First-principles data

Task: estimate the DFT (PBEsol) result for a (001)-oriented surface of MoPt2-type VNi2 (11.3 Å slab).
Answer: mean density of states in a window of roughly ±0.2 eV centred on E_F 1.202 states/eV per atom

Q: What does r2SCAN+SOC give for the (010) surface of IrPtGeSi in Pmc21 (12.2 Å film) (remark: doubtful: it includes the strain energy of another functional's geometry)?
A: The E_surf is 2.05 J m-2.

Task: estimate the DFT-LDA result for cadmium at the indium position (CdIn) in Ga1 Hg1 In1 Te4 in I-4, #82 (substitution level 1/5).
Answer: calculated widest DOS gap near the Fermi level E_F 0.541 eV and calculated energy of the lowest unoccupied state relative to the highest occupied state 0.000 eV

Task: estimate the DFT (PBE) result for a (11-20)-oriented surface of Pb2 Se1 Te1 in R-3m, #166 (4.4 Å slab) (remark: doubtful: it includes the strain energy of another functional's geometry).
Answer: E_surf 0.17 J m-2

Q: What does PET-OMat-S (machine-learned potential) give for the (001) surface of Ni3In2Bi2 in C2/m (10.5 Å film)?
A: The E_surf is 0.49 J m-2.

Task: estimate the HSE06 hybrid DFT result for antimony at the lead position (SbPb) in a sheet of O4 Pb1 Sn3 (substitution level 1/4).
Answer: electron affinity (EA) 2.20 eV

Q: What does r2SCAN meta-GGA give for a two-dimensional crystal of Cl1 Fe1 O1 in Pmmn, #59 (number of layers: 2) (remark: not the ground state)?
A: The electron affinity (EA) is 6.43 eV.

Task: estimate the DFT (PBE) result for TlInPb2I6 in Amm2.
Answer: mean nearest-neighbour (NN) distance of indium for a coordination number of 8 3.712 angstrom

Q: What does DFT (PBEsol) give for Hf substituting for W (site 1 of 2) in W3MoSi8 in P2/m (1 in 6)?
A: The substitutional energy is 0.39 eV.

Task: estimate the DFT (PBE) result for Co substituting for Ni in NiCO3 in R-3c (1 in 8).
Answer: cell spin magnetic moment 1 Bohr magnetons and largest local magnetic moment (spin contribution) 2.565 Bohr magnetons

Q: What does r2SCAN+rVV10 give for Ag4 Au1 Cu7 Sn4 in P-43m, #215?
A: The mean density of states in a window of roughly ±0.4 eV centred on E_F is 0.215 states/eV per atom.

Task: estimate the PBE+D3(BJ) result for a thin (10-10)-oriented layer of S1 Zn1 (thickness ~13 Å, Te replacing the outermost S atoms).
Answer: electron affinity (EA) 3.69 eV